DFT results

- diamond cubic Si (Fd-3m), Se on Si's site next to a vacancy of Si, charge +1, spin 1/2, about Cs symmetry, nucleus: Si with 4 Si at 2.35 to 2.36 Å, 5.89 Å from the atom with the most spin: DD-PBE0 on HSE06 geometries net spin on the atom (in its Voronoi cell) 0.015 electrons
- β-Si$_{3}$N$_{4}$, O$_\text{i}$ center, charge +1, spin 1/2, about C1 symmetry, nucleus: Si with 4 N at 1.69 to 1.80 Å, 1.8 Å from the atom with the most spin, the higher in isotropic coupling's size of 2 such: PBEsol on HSE06 geometries net spin on the atom (in its Voronoi cell) -0.002 electrons
- quartz (SiO$_{2}$) (P3$_{2}$21), v$_\text{Si}$ center, charge -3, spin 1/2, about C1 symmetry, nucleus: Si with 4 O at 1.61 to 1.62 Å, part of the defect, 3.88 Å from the atom with the most spin: PBEsol on HSE06 geometries (remark: HSE06, which gave the structure, may spread the hole too far) net spin on the atom (in its Voronoi cell) 0.000 electrons
- C (Fd$\bar{3}$m), F$_\text{C}$ center, charge -2, spin 1/2, about Cs symmetry, nucleus: C with 4 C at 1.46 to 1.55 Å, 1.46 Å from the atom with the most spin: r2SCAN on HSE06 geometries net spin on the atom (in its Voronoi cell) -0.009 electrons
- monoclinic HfO$_{2}$, v$_\text{O}$–Ti$_\text{Hf}$, charge -2, spin 1, on the O site with 4 Hf at a mean 2.20 Å, about C1 symmetry, nucleus: Hf with 7 O at 2.08 to 2.27 Å, 3.39 Å from the atom with the most spin: hybrid DFT (HSE06) net spin on the atom (in its Voronoi cell) 0.006 electrons, net d spin on the atom (in its PAW sphere) 0.005 electrons
- hafnon (HfSiO$_{4}$), P$_\text{Si}$ center, charge 0, spin 1/2, about C2 symmetry, nucleus: Hf with 8 O at 2.11 to 2.28 Å, 3.72 Å from the atom with the most spin, mean of 2 alike: DD-PBE0 on HSE06 geometries (remark: this charge is never the stable one) net spin on the atom (in its Voronoi cell) 0.004 electrons
- 4H-SiC, O$_\text{i}$ center, 4H polytype, charge -1, spin 1/2, about Cs symmetry, nucleus: Si with 1 O at 1.63 Å and 3 C at 1.86 to 1.88 Å, with the most spin: DD-PBE0 on HSE06 geometries (remark: this charge is never the stable one; probably depends on the cell's size) net spin on the atom (in its Voronoi cell) 0.181 electrons
- 3C-GaP, v$_\text{P}$–v$_\text{Ga}$, charge -3, spin 1/2, about Cs symmetry, nucleus: Ga with 4 P at 2.35 to 2.37 Å, 3.95 Å from the atom with the most spin, mean of 2 alike: hybrid DFT (HSE06) net spin on the atom (in its Voronoi cell) 0.025 electrons, net s spin on the atom (in its PAW sphere) 0.009 electrons, net p spin on the atom (in its PAW sphere) 0.010 electrons, net d spin on the atom (in its PAW sphere) 0.004 electrons
- α-Al2O3 (R-3c), N on O's site next to N on O's site, charge +1, spin 1/2, about C1 symmetry, nucleus: Al with 5 O at 1.84 to 1.99 Å and 1 N at 1.93 Å, 1.93 Å from the atom with the most spin: hybrid DFT (HSE06) net spin on the atom (in its Voronoi cell) 0.001 electrons, net s spin on the atom (in its PAW sphere) -0.001 electrons, net p spin on the atom (in its PAW sphere) -0.002 electrons, net d spin on the atom (in its PAW sphere) 0.001 electrons
- zinc-blende SiGe, Fe$_\text{i}$ center, an ordered alloy, charge 0, spin 1, about Td symmetry, nucleus: Si with 4 Ge at 2.40 to 2.42 Å and 1 Fe at 2.42 Å, 2.42 Å from the atom with the most spin, mean of 4 alike: PBEsol on HSE06 geometries net spin on the atom (in its Voronoi cell) 0.027 electrons